crystal, case, theory, ⁶⁹Ga quadrupole coupling constant [MHz], Voronoi spin population of the atom [electrons]
GaN, "nitrogen self-interstitial complexed with aluminum substituting for gallium, charge 0, spin 1/2, about C1 symmetry, nucleus: Ga with 4 N at 1.91 to 1.95 Å, 2.49 Å from the atom with the most spin", r²SCAN on HSE06 geometries, 30.7, 0.031